monoclinic Y₂MgMnO₆ (P2₁/c)
functional: r²SCAN+U
energy of formation: -3.23 eV per atom

cubic Li₂NiH₆ (Fm3̄m)
functional: r²SCAN
energy of formation: -0.26 eV per atom

orthorhombic ZrV₂C₂ (P2₁2₁2)
functional: PBE
energy of formation: -0.50 eV per atom

monoclinic BaMn₃O₄ (Cm)
functional: r²SCAN+U
energy of formation: -2.13 eV per atom